DFT results

## tantalum trialuminide (TaAl3) (space group I4/mmm, no. 139), D0₂₂ lattice strained normal to the (001) plane, in-plane lattice parameters held fixed
DFT-r2SCAN results
volume change at 1.2% tensile strain: 1.2 %
volume change at 3% tensile strain: 3.0 %
volume change at 6% tensile strain: 6.0 %
volume change at 9% tensile strain: 9.0 %
volume change at 12% tensile strain: 12.0 %
volume change at 15% tensile strain: 15.0 %